{"compound": "Hf3Se4", "space_group": "C2/m", "system": "(001) surface, 11.8 Å film", "method": "r2SCAN", "mean nearest-neighbour distance [Å]": 2.580, "film thickness (nucleus to nucleus) [Å]": 10.94, "shortest interatomic distance [Å]": 2.488}
{"compound": "paramontroseite vanadium dioxide", "system": "magnesium on the vanadium site, 1-in-8 replacement", "method": "HISS", "net μ_spin per cell [μ_B]": 5, "largest single-site spin moment (m_max) [μ_B]": 0.870}
{"compound": "MgRuO4(0 0 1)", "space_group": "No. 13", "system": "film 7.6 angstroms in thickness", "method": "BEEF-vdW", "DOS near EF (about ±0.2 eV) [states/eV per atom]": 0.581}
{"compound": "HgInPSe", "space_group": "No. 160", "method": "WC", "remark": "doubtful: it includes the strain energy of another functional's geometry", "formation enthalpy [eV per atom]": -0.26}